First-principles data

| crystal | symmetry | system | theory | remark | result |
|---|---|---|---|---|---|
| CoSi2 | Fm-3m | randomly placed B atoms on Si sites, 2.9 per 100 lattice sites, or 4% of the Si sites | r²SCAN on PBEsol geometries | - | density of states at the Fermi level 0.30 states/(eV atom) |
| PdAl | P213 | randomly placed Pd vacancies, 6.2 per 100 lattice sites, or 12% of the Pd sites | LDA on PBEsol geometries | - | density of states at the Fermi level 0.29 states/(eV atom) |
| CuAl2 | I4/mcm | randomly placed interstitial O atoms, 2.9 per 100 lattice sites | LDA on PBEsol geometries | - | density of states at the Fermi level 0.30 states/(eV atom) |
| cubic nickel monoaluminide | No. 221 | random distribution of interstitial nitrogen, defect-to-lattice-site ratio 2.8:100 | r²SCAN on PBEsol geometries | - | density of states at the Fermi level 0.37 states/(eV atom) |
| orthorhombic titanium disilicide | No. 70 | free-standing (001) slab, 1.07 nm thick,, a < b < c setting, 5 atomic planes, ordered O adatoms on the top face, coverage 5.1 nm⁻² | DFT (r2SCAN) | - | density of states at the Fermi level (per atom of the conductor) 0.425 states/(eV atom) |
| Mo | Im-3m | free-standing 0.63 nm thick (100) film, 4 atomic layers | PBEsol + non-self-consistent spin-orbit coupling on rescaled r²SCAN geometries | functionals differ widely on its moments | density of states at the Fermi level 1.45 states/(eV atom) |
| hexagonal niobium disilicide | No. 180 | random distribution of interstitial oxygen, defect-to-lattice-site ratio 12.2:100 | DFT (PBEsol) | - | density of states at the Fermi level 0.33 states/(eV atom) |
| cubic rhodium | No. 225 | random distribution of interstitial oxygen, defect-to-lattice-site ratio 5.8:100 | r²SCAN on PBEsol geometries | - | density of states at the Fermi level 1.2 states/(eV atom) |
| Al2Lu | Fd-3m | randomly placed Al vacancies, 5.9 per 100 lattice sites, or 9% of the Al sites | DFT (PBEsol) | - | density of states at the Fermi level 0.67 states/(eV atom) |
| RuSi | Pm-3m | randomly placed Si atoms on Ru sites, 2.8 per 100 lattice sites, or 6% of the Ru sites | LDA on PBEsol geometries | - | density of states at the Fermi level 0.23 states/(eV atom) |
| cubic trimolybdenum silicide | No. 223 | Si randomly substituted for Mo, defect-to-lattice-site ratio 12.0:100, corresponding to 16% of the molybdenum positions | DFT (PBEsol) | - | density of states at the Fermi level 0.53 states/(eV atom) |
| tetragonal niobium arsenide | No. 109 | free-standing (001) slab, 0.59 nm thick,, 4 atomic planes, different top and bottom terminations (top: Nb), ordered array of 8.3 N adatoms per nm² on the upper surface | PBEsol on rescaled r²SCAN geometries | - | density of states at the Fermi level (per atom of the conductor) 1.15 states/(eV atom) |
| cubic iridium | No. 225 | free-standing (100) slab, 4.04 nm thick,, number of atomic layers N = 21 | DFT (r2SCAN) | a lower magnetic state may have been missed | density of states at the Fermi level 0.913 states/(eV atom) |
| hexagonal Al5W | No. 182 | Al randomly substituted for W, defect-to-lattice-site ratio 6.2:100, corresponding to 38% of the tungsten positions | r²SCAN on PBEsol geometries | - | density of states at the Fermi level 0.34 states/(eV atom) |
| orthorhombic nickel monosilicide | No. 62 | random distribution of interstitial nitrogen, defect-to-lattice-site ratio 3.1:100 | DFT (PBEsol) | a cell changed shape, which a film might not allow | density of states at the Fermi level 0.29 states/(eV atom) |
| tetragonal titanium aluminide | No. 123 | Al randomly substituted for Ti, defect-to-lattice-site ratio 5.9:100, corresponding to 12% of the titanium positions | DFT (PBEsol) | - | density of states at the Fermi level 0.72 states/(eV atom) |
| hexagonal palladium silicide | No. 189 | freestanding 0.96-nm-diameter nanowire oriented along the [0001] direction, 18 atoms per unit cell, composition Pd12Si6 | PBEsol + non-self-consistent spin-orbit coupling on rescaled r²SCAN geometries | - | density of states at the Fermi level 0.369 states/(eV atom) |
| trigonal Ni2Al3 | No. 164 | Ni lattice sites left vacant at random, defect-to-lattice-site ratio 6.0:100, corresponding to 15% of the nickel positions | DFT (PBEsol) | - | density of states at the Fermi level 0.31 states/(eV atom) |
| NiSi2 | Fm-3m | randomly placed Si atoms on Ni sites, 5.8 per 100 lattice sites, or 17% of the Ni sites | r²SCAN on PBEsol geometries | a cell changed shape, which a film might not allow | density of states at the Fermi level 0.28 states/(eV atom) |
| cubic scandium trialuminide | No. 221 | free-standing (100) slab, 0.61 nm thick,, thickness 3 atomic layers, two Al-terminated surfaces, plus an ordered top-side N adlayer, areal density 6 at./nm² | DFT (r2SCAN) | - | density of states at the Fermi level (per atom of the conductor) 0.359 states/(eV atom) |
| tetragonal tantalum arsenide | No. 109 | freestanding 0.8-nm-diameter nanowire oriented along the [110] direction, 14 atoms per unit cell, composition Ta7As7 | PBEsol + non-self-consistent spin-orbit coupling on rescaled r²SCAN geometries | partly reconstructed from the ideal cut | density of states at the Fermi level 0.241 states/(eV atom) |
| RuAl | Pm-3m | randomly placed Mo atoms on Al sites, 2.8 per 100 lattice sites, or 6% of the Al sites | r²SCAN on PBEsol geometries | - | density of states at the Fermi level 0.71 states/(eV atom) |
| tetragonal dihafnium silicide | No. 140 | Hf randomly substituted for Si, defect-to-lattice-site ratio 6.2:100, corresponding to 19% of the silicon positions | DFT (PBEsol) | - | density of states at the Fermi level 0.61 states/(eV atom) |
| hexagonal tungsten carbide | No. 187 | free-standing (0001) slab, 1.28 nm thick,, 9 atomic layers, symmetric W termination | DFT (r2SCAN) | - | density of states at the Fermi level 0.174 states/(eV atom) |